Calculated properties

Formula, Symmetry, System, Theory, Calculated Eg [eV]
trigonal GaInN3Y, "P3m1, no. 156", at the lattice parameters of YScInN3, PBE+rVV10L, 0.8